Q: What does r²SCAN+rVV10 give for V grown pseudomorphically on Ir(100)?
A: The biaxial misfit strain (positive if stretched) (against its own bcc (100)) is -8.9 % and the biaxial misfit strain (positive if stretched) (against fcc (100) at the same volume per atom) is 2.3 %.

Q: What does r²SCAN+rVV10 give for pseudomorphic Pd on Ir(110)?
A: The biaxial misfit strain (positive if stretched) (against its own fcc (110)) is -1.5 %.

Task: estimate the r²SCAN+rVV10 result for W grown pseudomorphically on Al(110).
Answer: biaxial misfit strain (positive if stretched) (against fcc (110) at the same volume per atom) 0.2 %

Q: What does r²SCAN+rVV10 give for an epitaxial Nb film lattice-matched in plane to bare cubic TaN(100)?
A: The biaxial misfit strain (positive if stretched) (against its own bcc (100)) is -5.8 %.

Task: estimate the r²SCAN+rVV10 result for Os grown pseudomorphically on Ir(110).
Answer: biaxial misfit strain (positive if stretched) (against fcc (110) at the same volume per atom) 0.4 %

Q: What does r²SCAN+rVV10 give for Pt grown pseudomorphically on Pd(111)?
A: The biaxial misfit strain (positive if stretched) (against its own fcc (111)) is -0.9 %.

Task: estimate the r²SCAN+rVV10 result for the coherent V/TiC(100) film-substrate system, with V strained to the bare substrate.
Answer: biaxial misfit strain (positive if stretched) (against its own bcc (100)) 2.7 %

Task: estimate the r²SCAN+rVV10 result for Pb grown pseudomorphically on Nb(100).
Answer: biaxial misfit strain (positive if stretched) (against its own fcc (100)) -6.0 %

Q: What does r²SCAN+rVV10 give for an epitaxial Mo film lattice-matched in plane to bare cubic TaN(100)?
A: The biaxial misfit strain (positive if stretched) (against its own bcc (100)) is -1.3 %.

Q: What does r²SCAN+rVV10 give for pseudomorphic Au on Fe(100)?
A: The biaxial misfit strain (positive if stretched) (against its own fcc (100)) is -1.5 %.

Task: estimate the r²SCAN+rVV10 result for Pd grown pseudomorphically on Zn(0001).
Answer: biaxial misfit strain (positive if stretched) (against its own fcc (111)) -5.7 %

Q: What does r²SCAN+rVV10 give for a coherent epitaxial Hf layer on the clean TiN(111) surface with Ti as the outermost substrate layer?
A: The biaxial misfit strain (positive if stretched) (against its own hcp (0001)) is -6.3 %.

Q: What does r²SCAN+rVV10 give for Pd grown pseudomorphically on Al(111)?
A: The biaxial misfit strain (positive if stretched) (against its own fcc (111)) is 2.5 %.

Q: What does r²SCAN+rVV10 give for pseudomorphic Ag on Mg(0001)?
A: The biaxial misfit strain (positive if stretched) (against its own fcc (111)) is 10.2 %.

Task: estimate the r²SCAN+rVV10 result for Zn grown pseudomorphically on V(100).
Answer: biaxial misfit strain (positive if stretched) (against bcc (100) at the same volume per atom) -2.5 %

Q: What does r²SCAN+rVV10 give for W grown pseudomorphically on Rh(110)?
A: The biaxial misfit strain (positive if stretched) (against fcc (110) at the same volume per atom) is -4.9 %.